Simulation summary

Compound & Symmetry & System & Method & Remark & Result \\
\hline
ZrTiMo₂C₄ & #12 & - & DFT-PBEsol & - & calculated E_gap 0.0 eV \\
Ca₂NiZn₇ & #21 & - & DFT (r2SCAN) & doubtful & density of states within about 0.4 eV of the Fermi energy 0.427 states/eV per atom \\
BaSe₂S(100) surface & #113 & slab thickness = 14.1 Å & HSE03 & - & calculated E_gap 1.7 eV \\
BaSnS₃(001) surface & #62 & slab thickness = 7.3 Å & r²SCAN+D3(BJ) & - & specific surface energy 0.8 J/m2 \\
Co₂Pd₂Ni₅(100) surface & #12 & slab thickness = 10.2 Å & PBEsol+DMFT & - & max. long-lived d moment (PM state) 1.889 μB; largest instantaneous d-shell magnetic moment 1.964 μB \\
Mg₂CuAl & #99 & - & EAM (force field) & - & polycrystalline shear modulus in the Voigt-Reuss-Hill approximation 19.97 GPa; VRH Young's modulus 53.95 GPa; single-crystal elastic constant C11 98.09 GPa; single-crystal elastic constant C12 30.23 GPa; single-crystal elastic constant C13 51.62 GPa; single-crystal elastic constant C33 78.47 GPa \\
B-Nb2O5 & C2/c & Zr substituting for Nb, 1 in 8 & mBEEF & doubtful: it includes the strain energy of another functional's geometry & ΔE_sub 0.3 eV \\
RuPtNi₂Al₄ & #123 & neutral V(Ni) (site 1 of 2), simulation box of 32 atoms & AM05 & - & density of states within about 0.4 eV of the Fermi energy 0.377 states/eV per atom \\
L10 VIr & P4/mmm & Sb substituting for Ir, 1 in 16 & DFT-PBEsol & - & ΔE_sub 0.8 eV \\
AuAg2In & I-4m2 & Hg substituting for In, 1 in 8 & DFT-PBEsol & - & density of states within about 0.4 eV of the Fermi energy 0.303 states/eV per atom \\
Pb₂RuBiO₆(001) surface & #14 & slab thickness = 8.3 Å & hybrid DFT (HSE06) & not the ground state & ionization potential (IP) 5.2 eV \\
Co4Pt3Ni & Immm & (010) surface, 3.7 Å film & hybrid DFT (HSE06) & doubtful: it includes the strain energy of another functional's geometry & specific surface energy 1.8 J/m2 \\
Nb₂WGe₆ & #21 & - & PET-OMAD-S (machine-learned potential) & - & formation energy from the elements -0.3 eV per atom \\
Pb₃Sn₃S₄TeSe & #8 & - & HISS+SOC & doubtful: the gap is so narrow that the bands may be crossed or inverted & calculated E_gap 0.1 eV \\
ZrAuInSn & Pmmm & neutral Zr-on-Sn antisite, 32-atom cell & hybrid DFT (HSE06) & - & density of states within about 0.4 eV of the Fermi energy 0.382 states/eV per atom \\
LaPd₃Ni₂ & #191 & - & DFT (r2SCAN) & - & V/N 17 A^3/atom \\
Zr₄TaN₄(001) surface & #87 & slab thickness = 6.9 Å & HISS & - & electron work function 3.0 eV \\
GaAl₂PAs₂(001) surface & #71 & slab thickness = 17.0 Å & hybrid DFT (HSE06) & - & density of states within about 0.2 eV of the Fermi energy 0.230 states/eV per atom \\
Hf₂ScRh₂In₃ & #40 & - & DFT-PBEsol & doubtful & excess enthalpy over a mechanical mixture of P6̄2m Hf₃Rh₂In₃ and P6̄2m Sc₃Rh₂In₃ -2.870 meV atom⁻¹ \\
BaCeI4 & C2/c & La substituting for Ba, 1 in 4 & DFT-PBEsol & - & total magnetization of the cell 5.711 μB; maximum spin magnetic moment on a single atom 1.093 μB; density of states within about 0.4 eV of the Fermi energy 1.648 states/eV per atom; near-EF spin polarization 65.94 % \\
TiNb₃C₃ & #160 & - & DFT (r2SCAN) & - & density of states within about 0.2 eV of the Fermi energy 0.550 states/eV per atom \\
CrRh2 & I4/mmm & - & PET-OMat-S (machine-learned potential) & - & bulk modulus B0 227 GPa \\
Ba₃Ti₂MnO₉ & #164 & neutral V(O) (next to 2 Ti), simulation box of 45 atoms & r²SCAN+rVV10 & - & total magnetization of the cell 11 μB; maximum spin magnetic moment on a single atom 3.419 μB \\
VW₂TaS₈ & #156 & neutral native vanadium interstitial, simulation box of 36 atoms & DFT (LDA) & - & density of states within about 0.4 eV of the Fermi energy 0.514 states/eV per atom; near-EF spin polarization 10.83 %; total magnetization of the cell 4.501 μB; maximum spin magnetic moment on a single atom 2.417 μB \\
Ag₂TcI₆ & #148 & neutral V(Ag), simulation box of 36 atoms & SG4 & - & density of states within about 0.4 eV of the Fermi energy 0.896 states/eV per atom \\
TaFeRhZn(110) surface & #216 & slab thickness = 10.6 Å & DFT (r2SCAN) & - & net magnetic moment μ 0.3 μB per atom \\
SrIr5Zn7 & C2 & - & DFT (r2SCAN) & - & density of states within about 0.4 eV of the Fermi energy 0.528 states/eV per atom \\
Al2V2O7 & C2/c & (001) surface, 4.8 Å film & MGGAC & - & maximum spin magnetic moment on a single atom 1.002 μB \\
strontium orthostannate & #138 & W(Sn), 1/4 substitution & DFT-PBEsol & - & ΔE_sub 0.4 eV \\
Cd₂HgZn₃S₆ & #156 & Cl(S) (next to 1 Hg and 3 Zn), 1/18 substitution & DFT (r2SCAN) & - & lattice parameter along the a axis 3.995 Å; lattice constant c 20.03 Å; ⟨d⟩ from the doped site to its 4 NNs 2.833 Å; ΔV_atom/V_atom 2.794 % \\
hexagonal pentatitanium trisilicide & - & - & BLYP & - & density of states within about 0.4 eV of the Fermi energy 0.745 states/eV per atom \\
Y₂TiInN & #123 & - & SevenNet-0 (machine-learned potential) & - & formation energy from the elements -1.0 eV per atom \\